Calculated properties

HfW in Fd-3m; OFR2; E_form 0.13 eV per atom
monoclinic AgCdInS3 in Cm, no. 8; SCAN+rVV10; E_form -0.63 eV per atom
cubic MgPdCuGa in F-43m, no. 216; MACE-MPA-0 (machine-learned potential); E_form -0.43 eV per atom
Bi4P2Se3 in P-3m1; rVV10; E_form -0.16 eV per atom
tetragonal ordered AuIn0.2Al0.8 in P4/mmm, no. 123; DFT (r2SCAN); E_form -0.22 eV per atom
TaTi2Ru3 in P4/mmm; DFT (LDA) (remark: doubtful: it includes the strain energy of another functional's geometry); E_form -0.58 eV per atom
orthorhombic MnPt5 in Cmmm, no. 65; r²SCAN+rVV10 (remark: doubtful: it includes the strain energy of another functional's geometry); E_form -0.36 eV per atom
AlB3N3As in Cm; vdW-DF2 (remark: doubtful: it includes the strain energy of another functional's geometry); E_form -0.53 eV per atom